Computed values

Sc adatom on suspended graphene with a V<sub>4</sub> vacancy (a C atom plus its three nearest neighbours), relaxed adsorption geometry | r2SCAN+rVV10 (remark: this method missed its lab check) | atom-to-midplane distance of the sheet 0.85 angstrom